trigonal MgZn₄Te₅ in P3m1; strained cells' stresses (r2SCAN+rVV10); P-wave modulus M as provided to AMSET 76 GPa
tetragonal Ga₂SiS in I-42d, temperature: 600, carriers: holes, doping: 19; DFT-r2SCAN; P-wave modulus M as provided to AMSET 124 GPa
tetragonal RbInTe₂ in I4/mcm; strained cells' stresses (r2SCAN+rVV10); P-wave modulus M as provided to AMSET 38 GPa
stannite copper zinc germanium sulfide in I-42m; strained cells' stresses (r2SCAN); P-wave modulus M as provided to AMSET 133 GPa
orthorhombic KSb₃O₄Cl₂ in Amm2; strained cells' stresses (r2SCAN+rVV10); P-wave modulus M as provided to AMSET 92 GPa
tetragonal CsCd₄P₃ in P4/mmm; strained cells' stresses (r2SCAN+rVV10); P-wave modulus M as provided to AMSET 63 GPa
orthorhombic ScInS₃ in Cmc2₁; strained cells' stresses (r2SCAN+rVV10); P-wave modulus M as provided to AMSET 67 GPa
rhombohedral ZrSnO₃ in R-3; strained cells' stresses (r2SCAN+U+rVV10); P-wave modulus M as provided to AMSET 72 GPa
monoclinic Cd₄GeSe₆ in Cc; strained cells' stresses (r2SCAN+rVV10); P-wave modulus M as provided to AMSET 61 GPa
rhombohedral CdGa₄As₄Se in R3m; strained cells' stresses (r2SCAN); P-wave modulus M as provided to AMSET 118 GPa
monoclinic Ba₂GaGeP in P2₁/m; strained cells' stresses (r2SCAN); P-wave modulus M as provided to AMSET 51 GPa
Ag2ZnSiS4 in I-4; strained cells' stresses (r2SCAN+rVV10); P-wave modulus M as provided to AMSET 94 GPa
Sr3In2P4 in Pnnm, temperature: 600, carriers: holes, doping: 19; strained cells' stresses (r2SCAN+rVV10); P-wave modulus M as provided to AMSET 92 GPa
skippenite (Bi₂TeSe₂) in R-3m; strained cells' stresses (r2SCAN+rVV10); P-wave modulus M as provided to AMSET 59 GPa
strontianite (strontium carbonate) in Pnma; strained cells' stresses (r2SCAN); P-wave modulus M as provided to AMSET 109 GPa
monoclinic AgGaSeS in Cc; strained cells' stresses (r2SCAN+rVV10); P-wave modulus M as provided to AMSET 83 GPa
rhombohedral In₃GaO₆ in R3, temperature: 900, bands: hse06, carriers: electrons, doping: 19; strained cells' stresses (r2SCAN); P-wave modulus M as provided to AMSET 285 GPa
ZnIn2Te4 in I-4; strained cells' stresses (r2SCAN+rVV10); P-wave modulus M as provided to AMSET 55 GPa
orthorhombic MgZnTeSe in Pca2₁, temperature: 900, bands: hse06, carriers: electrons, doping: 19; strained cells' stresses (r2SCAN); P-wave modulus M as provided to AMSET 76 GPa
stannite Cu₂CdSiTe₄, temperature: 600, carriers: electrons, doping: 19; strained cells' stresses (r2SCAN+rVV10); P-wave modulus M as provided to AMSET 88 GPa
rock-salt strontium selenide; strained cells' stresses (r2SCAN+rVV10); P-wave modulus M as provided to AMSET 88 GPa
chalcopyrite copper aluminum disulfide; strained cells' stresses (r2SCAN); P-wave modulus M as provided to AMSET 139 GPa
orthorhombic LuAgSe₂ in P2₁2₁2₁; strained cells' stresses (r2SCAN); P-wave modulus M as provided to AMSET 94 GPa
CaGeSe2 in Pm; strained cells' stresses (r2SCAN+rVV10); P-wave modulus M as provided to AMSET 75 GPa
Cu2CdSiSe2S2 in C2; strained cells' stresses (r2SCAN); P-wave modulus M as provided to AMSET 112 GPa
BaSbSe2F in P-1; strained cells' stresses (r2SCAN+rVV10); P-wave modulus M as provided to AMSET 47 GPa
tetragonal ScIn₃S₆ in I4₁/amd, temperature: 900, bands: hse06, carriers: holes, doping: 19; strained cells' stresses (r2SCAN+rVV10); P-wave modulus M as provided to AMSET 91 GPa
KLaTe2 in R-3m; strained cells' stresses (r2SCAN+rVV10); P-wave modulus M as provided to AMSET 52 GPa
orthorhombic InI₂ (indium diiodide) in Pnna; strained cells' stresses (r2SCAN+rVV10); P-wave modulus M as provided to AMSET 22 GPa
hexagonal KSnSb in P6₃mc; strained cells' stresses (r2SCAN); P-wave modulus M as provided to AMSET 44 GPa
tetragonal AgMg₂GaS₄ in I-42m; strained cells' stresses (r2SCAN); P-wave modulus M as provided to AMSET 91 GPa
half-Heusler ScNiSb; strained cells' stresses (r2SCAN); P-wave modulus M as provided to AMSET 213 GPa